We ran DFT (r2SCAN) on Be(BF4)F (P63mc) and found that its magnetization M is 0.00 Bohr magnetons per atom.

When the cesium sodium iridium fluoride Cs2NaIrF6 (P-3m1) is calculated with r2SCAN+rVV10, the magnetization M is 0.00 Bohr magnetons per atom.

When Be6SiC4 (P-42m) is calculated with DFT (r2SCAN), the magnetization M is 0.00 Bohr magnetons per atom.

When the copper palladium bromide Cu2PdBr6 (P-3) is calculated with DFT (r2SCAN), the magnetization M is 0.00 Bohr magnetons per atom.

We ran DFT (r2SCAN) on Mg2SiS4 (Pnma) and found that its magnetization M is 0.00 Bohr magnetons per atom.

When the indium chromium oxide InCrO3 (R3c) is calculated with DFT-PBEsol, the magnetization M is 0.00 Bohr magnetons per atom.

When CdCrO3(SO4) (P21) is calculated with DFT (r2SCAN), the magnetization M is 0.00 Bohr magnetons per atom.

When intermetallic La2GaSn2 (Pbam) is calculated with DFT (r2SCAN), the magnetization M is 0.00 Bohr magnetons per atom.

When the strontium iron ruthenium oxide Sr2FeRuO6 (P-1) is calculated with r2SCAN+U, the magnetization M is 0.00 Bohr magnetons per atom.

We ran r2SCAN+U on the barium nickel niobium oxide Ba2NiNbO6 (Fm-3m) (remark: the magnetic order is undecided) and found that its magnetization M is 0.10 Bohr magnetons per atom.

We ran DFT-PBE on the tantalum carbide Ta5C4 (P-3m1) and found that its magnetization M is 0.00 Bohr magnetons per atom.

We ran r2SCAN+rVV10 on CsH (cesium hydride) (P6/mmm) and found that its magnetization M is 0.00 Bohr magnetons per atom.

We ran DFT-PBE on the barium uranium nitride BaUN2 (P63/mmc) and found that its magnetization M is 0.42 Bohr magnetons per atom.

When the potassium silver oxide K3AgO2 (Ibam) is calculated with DFT (r2SCAN), the magnetization M is 0.00 Bohr magnetons per atom.

When Cs8Co2S6Br3 (P1) is calculated with r2SCAN+rVV10 (remark: the magnetic order is undecided), the magnetization M is 0.00 Bohr magnetons per atom.

When RbCo(SeO4)2 (P-3) is calculated with r2SCAN+U (remark: the magnetic order is undecided), the magnetization M is 0.33 Bohr magnetons per atom.

When the barium mercury antimonide BaHg2Sb2 (Pnma) is calculated with DFT (r2SCAN), the magnetization M is 0.00 Bohr magnetons per atom.

We ran r2SCAN+U on the lithium iron niobium oxide LiFe2NbO6 (Fdd2) and found that its magnetization M is 0.00 Bohr magnetons per atom.

We ran r2SCAN+U on the rubidium silver chromium fluoride RbAgCrF6 (F-43m) and found that its magnetization M is 0.22 Bohr magnetons per atom.

When the cesium sodium thorium fluoride CsNaThF6 (Cc) is calculated with DFT (r2SCAN), the magnetization M is 0.00 Bohr magnetons per atom.

When the cesium copper antimonide Cs5CuSb2 (R-3m) is calculated with DFT (r2SCAN), the magnetization M is 0.00 Bohr magnetons per atom.

We ran DFT (r2SCAN) on Sr2CuSbO6 (I4/m) and found that its magnetization M is 0.00 Bohr magnetons per atom.

When the iron antimonide Fe3Sb (Pm-3m) is calculated with DFT (r2SCAN), the magnetization M is 2.10 Bohr magnetons per atom.

When intermetallic SrAg2 (Fd-3m) is calculated with DFT-PBE, the magnetization M is 0.00 Bohr magnetons per atom.